Calculated properties

hexagonal B2Hf by r²SCAN → enthalpy of formation -1.09 eV/atom [expt.: formation enthalpy = -328.9 kJ/mol (hexagonal, 298 K)]
LiGa3Sb2S2 (P-4m2) by TASK → computed TASK lowest direct band gap minus fundamental band gap 0.00 eV
AlSiS3 (C2/m) by r²SCAN → net magnetic moment μ 0.00 μB/atom
Cu2O3Pd (P42/mmc, no. 131) by r2SCAN+U → enthalpy of formation -0.74 eV/atom
BeMo2O4 (Ima2, no. 46) by r2SCAN+U → max. atomic moment 1.58 μB, saturation magnetisation μ_0M_s 0.00 T
jadeite (NaAlSi2O6) (C2/c) by r²SCAN → enthalpy of formation -3.01 eV/atom [expt.: formation enthalpy = -3029.9 kJ/mol (jadeite, 298 K, calorimetry)]
DyFe3Te4 (C2/m, no. 12) by r²SCAN → V/N 25.0 Å³ per atom
Ge2Te3 (R-3m, no. 166), (01-18) facet by r²SCAN → surface energy 0.17 J m-2
AgBr5Hg4 (Imm2, no. 44) by r2SCANh → computed Eg^dir 2.15 eV, computed energy gap including spin-orbit interaction 1.38 eV, D_calc 7.23 g/cm³, E_hull (compound itself excluded from the hull) 63 meV atom⁻¹
MgNiO2 (R-3m, no. 166), temperature: 300, grain: 20 by r2SCAN+U → 4-phonon to total scattering rate ratio τ_4ph⁻¹/τ_tot⁻¹ for heat-carrying modes (phonon BTE, r2SCAN+U, 300 K) 5.9 %, phonon mean free path at 50% cumulative lattice thermal conductivity at 300 K (BTE, r2SCAN+U) 47.0 nm
CuGa2Li4 (R-3m, no. 166) by r2SCAN, Reuss's bound at 300 K → r2SCAN-calculated K_Reuss at 300 K 40.7 GPa
KTe2 (Imm2, no. 44) by r²SCAN → variation of reflectance R with polarisation at 633 nm 71 points
Cl2InNa (Cm, no. 8) by r2SCAN+rVV10 → V/N 26.4 Å³ per atom
HfNbV4 (F-43m, no. 216) by r²SCAN → D_calc 8.43 g/cm³, E_coh per atom 5.24 eV/atom, electronic density of states at the Fermi level N(EF) 1.456 per eV per atom
MgMn2Se2S (P3m1) by r²SCAN → D_calc 3.72 g/cm³, E_hull (compound itself excluded from the hull) 16 meV atom⁻¹, E_coh per atom 3.87 eV/atom
Ge4NdO12Sr3 (P4/mmm, no. 123) by r2SCAN+rVV10 → D_calc 6.53 g/cm³, E_hull (compound itself excluded from the hull) 73 meV atom⁻¹, electronic density of states at the Fermi level N(EF) 0.04 per eV per atom